Calculated properties

4H-SiC, Pt atom occupying a Si lattice site, 4H polytype, charge 0, spin 1, on the hexagonal site of Si, about Cs symmetry, nucleus: Si with 4 C at 1.85 to 1.89 Å, 3.13 Å from the atom with the most spin, mean of 2 alike
functional: HSE06
remark: the ground state is unsure
net spin on the atom (in its Voronoi cell): 0.026 electrons
net s spin on the atom (in its PAW sphere): 0.002 electrons
net p spin on the atom (in its PAW sphere): 0.002 electrons
net d spin on the atom (in its PAW sphere): 0.007 electrons

cyclo-C(CHCH3)CHCHCHCH adsorbed on Rh(100)
functional: RPBE//rev-vdW-DF2
remark: the same calculation in rev-vdW-DF2 missed its lab check on binding energies
harmonic free energy of adsorption at 10 Pa (200 °C): -0.66 eV
harmonic free energy of adsorption at 10 Pa (300 °C): -0.36 eV
harmonic free energy of adsorption at 10 Pa (400 °C): -0.06 eV

amorphous Al2O3 on amorphous InGaZnO4, O atom (bonded to 1 Zn at 1.99 Å and 3 In at 2.15 to 2.22 Å; 3.2 Å from the defect's centre; 3.0 Å into the amorphous InGaZnO4 from the interface) at an O vacancy with added N (charge +1; 0.1 Å into the amorphous InGaZnO4 from the interface) in a stack
functional: HSE06 ΔSCF
remark: atoms' shifts narrowly missed their lab check; one small model of the interface; includes a wider rearrangement of the stack
core-level O 1s binding-energy shift (relative to the same atom without the defect): 0.14 eV

oxygen vacancy with incorporated nitrogen near the interface between amorphous HfO2 and the amorphous SiO2 beneath it, 2.0 Å into the a-HfO2 from interface 1
functional: r²SCAN
remark: one site in one model; not checked against measurements
binding energy (positive if bound) relative to a free N atom (charge 0 before and after): 6.29 eV
binding energy (positive if bound) relative to a free N atom (charge -1 before and after): 9.59 eV
binding energy (positive if bound) relative to a free N atom (Fermi level at the CBM of amorphous HfO2): 9.15 eV

cubic Y2O3 (space group Ia-3), Hf on Y's site next to interstitial O, charge 0, spin 1/2, on the Y site with 6 O at a mean 2.28 Å, about C1 symmetry, nucleus: Y with 6 O at 2.25 to 2.30 Å, 4.15 Å from the atom with the most spin
functional: DD-PBE0 on HSE06 geometries
remark: this charge is never the stable one; the isotropic part lacks core polarization
isotropic ⁸⁹Y hyperfine coupling a: -4.09 MHz
axial ⁸⁹Y hyperfine coupling b (A∥ = a + 2b): -1.49 MHz

CH3CH(CH3)NCHCHNC(CH3)CH3* → CH3CH(CH3)NCHCNC(CH3)CH3* + H* on Ni(111)
functional: rev-vdW-DF2
remark: not checked against measurements
reaction energy (each species adsorbed separately): -0.22 eV

the reaction Co(acac)2* → Co(CH3C(O)CHC(CH2)O)(acac)* + H* on Si-terminated CoSi2(111) precovered with 16.1 Si per nm², 1.49 nm² cell, acac: acetylacetonate
functional: RPBE//rev-vdW-DF2
energy of the transition state relative to the gas-phase reactant: 1.31 eV
energy of the transition state less that on the clean surface, both relative to the gas: 0.27 eV

Ru(CH2CHCH2)2 + CH3OH → RuH(CH2CHCH2)2(CH3O) (gas phase, oxidative addition)
functional: PW6B95-D3(BJ)//ωB97X-D3(BJ)
remark: the same calculation in ωB97M-V missed its lab check on transition metals' reaction enthalpies
reaction enthalpy at 298 K: -33.6 kJ/mol